MS0 run on Sr3V2O8 (R-3m), In substituting for Sr (10-fold site), 1 in 6 (remark: doubtful: it includes the strain energy of another functional's geometry) finished: substitutional energy = 5.9 eV
r²SCAN run on VHf2Se2S4 (C2/m, #12) finished: net magnetization = 0.1 μ_B/atom
r²SCAN+D4 run on Cu2HgSiSeTe3 (Cm, #8), Zn_Hg defect, 1 in 4 finished: substitutional energy = -0.6 eV
r²SCAN+rVV10 run on RhNiZn2 (Fm-3m, #225) finished: mean density of states in a window of roughly ±0.2 eV centred on EF = 0.351 states/eV per atom, mean carrier speed at the Fermi energy = 5.507 10⁵ m/s
HISS run on Mg2GaAl3O8 (R3m, #160), N_O defect (next to 3 Al and 1 Mg), 1 in 32 finished: theoretical occupied-unoccupied gap = 3.534 eV, total magnetization of the cell = 1 μB, highest spin moment of any atom = 0.659 μB
PBEsol run on SrYLuF8 (C2) finished: electron band mass = 0.68 m_0
TM run on (100)-oriented Nb5SiAs2 surface (I4/mcm, #140), 10.0 Å film finished: mean density of states in a window of roughly ±0.2 eV centred on EF = 0.658 states/eV per atom
HSE06 run on beta-Ti3Au (Pm-3n, #223), Ta_Ti defect, 1 in 24 finished: substitutional energy = 0.2 eV
r²SCAN run on (010)-oriented YRuSi surface (Pnma, #62), 8.6 Å film finished: mean density of states in a window of roughly ±0.2 eV centred on EF = 0.667 states/eV per atom
HSE06 run on Rb3NbSe2Te2 (Fmm2) finished: ΔEf = -1.1 eV/atom
r²SCAN+rVV10 run on (110)-oriented Cd2OTe surface (I-42d, #122), 4.1 Å film finished: EA = 3.7 eV
LDA run on Cd3Ga (Cmcm, #63) (remark: doubtful: it includes the strain energy of another functional's geometry) finished: ΔEf = 0.1 eV/atom
r²SCAN run on WIr2Rh (Amm2, #38), V_Ir^× defect (site 3 of 3), 32-atom cell, from the pure elements finished: energy of formation = 2.7 eV
PBEsol run on BeZnTe2 (P3m1, #156) finished: electron band mass = 0.34 m_0
r²SCAN run on ScZn2BiO6 (R3, #146), Au_Zn defect (site 2 of 2), 1 in 8 finished: cell parameter a = 5.363 Å, unit cell dimension c = 14.30 Å, mean dopant-site bond length (CN = 3) = 2.199 Å, relative change in mean atomic volume = 1.784 %
HSE06 run on ZrVRh6 (P4/mmm, #123), Zr_V^× defect, 32-atom cell finished: mean density of states in a window of roughly ±0.4 eV centred on EF = 0.512 states/eV per atom